{"formula": "β-Zn2V2O7", "xc": "HSE06", "calculated E_g^dir [eV]": 4.26, "density [g/cc]": 4.13, "energy relative to competing phases [meV per atom]": 34}
{"formula": "Pm4HgSe3", "sg": "I4/mmm, no. 139", "xc": "r2SCAN", "modulus of rigidity (G) [GPa]": 39, "Young modulus [GPa]": 100}
{"formula": "YPdSn", "sg": "Pnma", "xc": "r2SCAN", "density [g/cc]": 7.87, "energy relative to competing phases [meV per atom]": -53, "cohesive energy [eV atom⁻¹]": 4.80, "density of states at the Fermi level [per eV per atom]": 0.43}
{"formula": "Zn3O(SO4)2", "sg": "P21/m, no. 11", "xc": "r2SCAN+rVV10", "density [g/cc]": 3.96, "energy relative to competing phases [meV per atom]": 19, "cohesive energy [eV atom⁻¹]": 4.21}
{"formula": "K2AsP2", "sg": "Fddd", "xc": "optB86b-vdW", "net magnetization [μB/atom]": 0.00}
{"formula": "Ca2AgAu2", "sg": "Immm, no. 71", "xc": "r2SCAN", "density [g/cc]": 8.23, "energy relative to competing phases [meV per atom]": 22, "cohesive energy [eV atom⁻¹]": 3.44, "density of states at the Fermi level [per eV per atom]": 0.41}
{"formula": "CuTi2S4", "sg": "R-3m", "case": "(01-12) surface", "xc": "r2SCAN", "WF [eV]": 4.86}
{"formula": "Sc7AsS5", "sg": "Cmcm, no. 63", "xc": "r2SCAN+rVV10", "density [g/cc]": 3.85, "energy relative to competing phases [meV per atom]": 9, "cohesive energy [eV atom⁻¹]": 5.60, "density of states at the Fermi level [per eV per atom]": 0.50}
{"formula": "YMoN3", "sg": "C2/c, no. 15", "xc": "r2SCAN", "volume per atom [Å3/atom]": 14.9}
{"formula": "Sc12Ni6Sn", "sg": "Im-3, no. 204", "xc": "r2SCAN", "density [g/cc]": 4.57, "energy relative to competing phases [meV per atom]": 10, "cohesive energy [eV atom⁻¹]": 4.60, "density of states at the Fermi level [per eV per atom]": 1.07}
{"formula": "Sr2Pb", "sg": "Pnma", "case": "elements: metals", "xc": "r2SCAN", "remark": "another defect is cheaper", "minimum site-exchange energy of two unlike atoms [eV]": 3.89}
{"formula": "Zr63Ni", "sg": "Im-3m, no. 229", "case": "NM calculation", "xc": "r2SCAN", "enthalpy of formation [eV atom⁻¹]": 0.09}
{"formula": "Cd3BeS4", "sg": "I-42m, no. 121", "xc": "HSE06", "calculated E_g^dir [eV]": 2.75, "calculated band gap with SOC [eV]": 2.72}
{"formula": "Ba2CaBi2", "sg": "Cmc21, no. 36", "xc": "r2SCAN+rVV10", "enthalpy of formation [eV atom⁻¹]": -1.15}
{"formula": "ordered InAs0.75P0.25", "sg": "Pmm2, no. 25", "case": "Ga interstitial", "xc": "a hydrogen-like model (on r2SCAN+rVV10's band mass)", "remark": "a hydrogen-like estimate", "HSE06 donor charge transition level below the conduction band minimum [eV]": 0.00}
{"formula": "TcCo2Ga8", "sg": "Cmmm, no. 65", "xc": "r2SCAN", "enthalpy of formation [eV atom⁻¹]": -0.15}